Computed values

r²SCAN shifted to the HSE06 gap predicts that Gd3Bi2O8 [Cm] has a refractive index at long wavelengths of 3.06, an electronic permittivity of 9.37, a refractive index at 589 nm of 2.09, a birefringence at long wavelengths of 1.775, a birefringence at 589 nm of 0.651 and an onset of direct absorption at 1 per μm of 0.82 eV.
r²SCAN+rVV10 shifted to the HSE06 gap gives HgRbICl$_2$ [Pmmn] a refractive index at long wavelengths of 1.94, an electronic permittivity of 3.75, a refractive index at 589 nm of 2.01, a birefringence at long wavelengths of 0.326, a birefringence at 589 nm of 0.390 and a Abbe number of 18.
r²SCAN shifted to the HSE06 gap gives Sr$_3$SeO$_6$ [P2$_1$/c] a refractive index at long wavelengths of 1.84, an electronic permittivity of 3.39, a refractive index at 589 nm of 1.87, a birefringence at long wavelengths of 0.008, a birefringence at 589 nm of 0.009 and a Abbe number of 49.
r²SCAN+rVV10 shifted to the HSE06 gap predicts that SnCdTl$_2$Cl$_6$ [R-3] has a refractive index at long wavelengths of 2.05, an electronic permittivity of 4.22, a refractive index at 589 nm of 2.14, a birefringence at long wavelengths of 0.062, a birefringence at 589 nm of 0.070 and a Abbe number of 15.
r²SCAN+rVV10 shifted to the HSE06 gap predicts that LaTeI [Pmmn] has a refractive index at long wavelengths of 2.41, an electronic permittivity of 5.79, a refractive index at 589 nm of 2.66, a birefringence at long wavelengths of 0.198, a birefringence at 589 nm of 0.347 and an onset of direct absorption at 1 per μm of 2.87 eV.
r²SCAN shifted to the HSE06 gap gives CuIn5S8 [C2] a refractive index at long wavelengths of 2.45, an electronic permittivity of 5.99, a refractive index at 589 nm of 2.60, a birefringence at long wavelengths of 0.035, a birefringence at 589 nm of 0.035 and an onset of direct absorption at 1 per μm of 1.53 eV.
r²SCAN+rVV10 shifted to the HSE06 gap gives FeRbSe$_2$ [C2/c] a refractive index at long wavelengths of 2.36, an electronic permittivity of 5.59, a refractive index at 589 nm of 2.73, a birefringence at long wavelengths of 0.256, a birefringence at 589 nm of 0.422 and an onset of direct absorption at 1 per μm of 2.31 eV.
r²SCAN+U shifted to the HSE06 gap predicts that CrBa$_2$O$_4$ [P2$_1$/c] has a refractive index at long wavelengths of 1.94, an electronic permittivity of 3.76, a refractive index at 589 nm of 1.99, a birefringence at long wavelengths of 0.074, a birefringence at 589 nm of 0.083 and a Abbe number of 26.
r²SCAN+U+rVV10 shifted to the HSE06 gap gives cobalt fluoroborate [C2/c] a refractive index at long wavelengths of 1.40, an electronic permittivity of 1.95, a refractive index at 589 nm of 1.40, a birefringence at long wavelengths of 0.019, a birefringence at 589 nm of 0.020 and a Abbe number of 110.
r²SCAN shifted to the HSE06 gap gives AgLiS$_4$O$_{14}$ [P-1] a refractive index at long wavelengths of 1.89, an electronic permittivity of 3.59, a refractive index at 589 nm of 2.34, a birefringence at long wavelengths of 0.555, a birefringence at 589 nm of 1.280 and an onset of direct absorption at 1 per μm of 2.34 eV.
r²SCAN shifted to the HSE06 gap gives Na₅PuO₅ [C2/m] a refractive index at long wavelengths of 1.76, an electronic permittivity of 3.11, a refractive index at 589 nm of 1.80, a birefringence at long wavelengths of 0.075, a birefringence at 589 nm of 0.081 and a Abbe number of 26.
r²SCAN+rVV10 shifted to the HSE06 gap predicts that Cs$_4$P$_2$Se$_9$ [C2/c] has a refractive index at long wavelengths of 2.22, an electronic permittivity of 4.92, a refractive index at 589 nm of 2.41, a birefringence at long wavelengths of 0.222, a birefringence at 589 nm of 0.324 and an onset of direct absorption at 1 per μm of 2.56 eV.
r²SCAN+rVV10 shifted to the HSE06 gap gives LuNaCl$_4$ [Pbcn] a refractive index at long wavelengths of 1.71, an electronic permittivity of 2.93, a refractive index at 589 nm of 1.73, a birefringence at long wavelengths of 0.015, a birefringence at 589 nm of 0.017 and a Abbe number of 44.
r²SCAN+rVV10 shifted to the HSE06 gap predicts that SmCsSe$_2$ [R-3m] has a refractive index at long wavelengths of 2.29, an electronic permittivity of 5.22, a refractive index at 589 nm of 2.44, a birefringence at long wavelengths of 0.084, a birefringence at 589 nm of 0.120 and a Abbe number of 10.
r²SCAN+rVV10 shifted to the HSE06 gap gives C$_{12}$H$_{17}$NO$_4$ [P-1] a refractive index at long wavelengths of 1.77, an electronic permittivity of 3.13, a refractive index at 589 nm of 1.85, a birefringence at long wavelengths of 0.427, a birefringence at 589 nm of 0.573 and a Abbe number of 10.
r²SCAN+U shifted to the HSE06 gap predicts that MoNbSr$_2$O$_6$ [Fm-3m] has a refractive index at long wavelengths of 2.47, an electronic permittivity of 6.11, a refractive index at 589 nm of 3.17, an onset of direct absorption at 1 per μm of 2.25 eV, a calculated onset above band gap of 1.31 eV and an onset of direct absorption at 10 per μm of 2.37 eV.